Simulation summary

gas-phase ligand-exchange reaction RuHCl3 + SiH4 → RuH2Cl2 + SiH3Cl / CCSD(T)//ωB97X-D3(BJ) (remark: not checked against measurements; a ground state's spin is unsure; spin-contaminated; its basis overbinds saddles with such heavy atoms, so the barrier is probably too low) / ΔH‡ (298 K, singlet path, vs. separated reactants): 3.9 kJ mol⁻¹
the gas-phase protolysis RuCp2 + CH3CH2OH → Ru(CH3CH2O)Cp + CpH / ωB97M-V//ωB97X-D3(BJ) (remark: this method missed its lab check on activation energies; the saddle lies below the separated products) / ΔH‡ (298 K, singlet path, vs. separated reactants): 204.8 kJ mol⁻¹
gas-phase reaction GeH3F + HF → GeH2F2 + H2 / PW6B95-D3(BJ)//ωB97X-D3(BJ) (remark: the same calculation in ωB97M-V missed its lab check on activation energies) / ΔH‡ (298 K, singlet path, vs. separated reactants): 122.0 kJ mol⁻¹
gas-phase ligand-exchange reaction NiHCl + SiH4 → NiH2 + SiH3Cl / PW6B95-D3(BJ)//ωB97X-D3(BJ) (remark: not checked against measurements; the saddle lies below the separated products) / H(TS) − H(separated reactants) at 298 K on the triplet (S = 1) surface: 40.9 kJ mol⁻¹
gas-phase reaction MoOCl3 + N2H4 → MoO(NH2NH)Cl2 + HCl / CCSD(T)//ωB97X-D3(BJ) (remark: the same calculation in ωB97M-V missed its lab check on activation energies; its basis overbinds saddles with such heavy atoms, so the barrier is probably too low) / Δ‡H at 298 K (doublet PES, referenced to separated reactants): -29.0 kJ mol⁻¹
gas-phase abstraction reaction of H atoms with RuH2(PF3)4 to give RuH(PF3)4 and H2 / ωB97M-V//ωB97X-D3(BJ) (remark: this method missed its lab check on activation energies) / Δ‡H at 298 K (doublet PES, referenced to separated reactants): 3.4 kJ mol⁻¹
gas-phase reaction InClI2 + HI → InI3 + HCl / CCSD(T)//ωB97X-D3(BJ) (remark: the same calculation in ωB97M-V missed its lab check on activation energies; its basis overbinds saddles with such heavy atoms, so the barrier is probably too low) / ΔH‡ (298 K, singlet path, vs. separated reactants): -17.4 kJ mol⁻¹
the gas-phase ligand exchange WO2Cl2 + GeH4 → WH(O)2Cl + GeH3Cl / ωB97M-V//ωB97X-D3(BJ) (remark: not checked against measurements) / ΔH‡ (298 K, singlet path, vs. separated reactants): 117.3 kJ mol⁻¹